GFN1-xTB (tight binding) gives hexagonal MoSeS in P-6m2 (-0.75% biaxial strain parallel to (0001)) (remark: doubtful: it relaxed to a cell whose proportions differ from the given one's by over 8%) a calculated smallest direct gap of 1.057 eV.